DFT results

MgAg2GeO4 [I-4, #82] by DFT (r2SCAN) (remark: without LO-TO splitting) -> ω_max(Γ) 771 cm^-1
InSbSe(001) [Pm, #6] by r2SCAN+rVV10 -> specific surface energy 0.1 J m-2
Al2GeTe [I-42d] by hybrid DFT (HSE06) -> calculated minimum direct band gap 1.64 eV, D_calc 3.94 g/cm3, energy relative to competing phases -1 meV per atom
Zr2N2Se [P63/mmc] by DFT (r2SCAN) -> E_form -1.9 eV per atom
MoSeS [P-3m1, #164] by r2SCAN+rVV10 -> magnetization M 0.0 μ_B/atom
Be4CdTe5 [I-4m2, #119] by strained cells' stresses (r2SCAN+rVV10) -> longitudinal elastic constant supplied to AMSET 100 GPa
CoZrScSi2 [C2/m, #12] by DFT (r2SCAN) -> shear modulus G 98 GPa, modulus of elasticity in tension 239 GPa
Cu5Zr [F-43m, #216] by DFT (r2SCAN) -> D_calc 8.56 g/cm3, energy relative to competing phases 0 meV per atom, cohesive energy per atom 4.32 eV per atom, N(E_F) 0.63 per eV per atom
RhBiS [P213, #198] by hybrid DFT (HSE06) -> HSE06 hole complexity factor 5.9, smallest principal hole effective mass (HSE06) 0.39 mₑ, largest principal hole effective mass (HSE06) 0.39 mₑ, minimum vertical separation between the two highest valence bands near the VBM (HSE06) 0.41 eV, assured hole complexity factor calculated with the HSE06 hybrid functional 5.9, assured hole density-of-states effective mass (HSE06) 1.27 mₑ
InY2 [P63/mmc, #194], wavelength: 633, thickness: 10 by DFT (r2SCAN) -> b* value 2, metric chroma (C*) 3, solar absorptance α_s (flat surface) 49 %, light transmittance τ_v of a layer of thickness 10 nm under daylight illumination 34 %, width of the spectral range with hyperbolic behavior 0.00 eV, polarization contrast in reflectance at 633 nm 0 points
Pt2PdCa2 [Immm, #71] by DFT (r2SCAN) -> magnetization M 0.0 μ_B/atom
Nb5Se2S2 [C2/m, #12] by DFT (PBEsol) -> 300 K nanowire resistivity for a square cross section 8 nm on a side 68.1 micro-ohm cm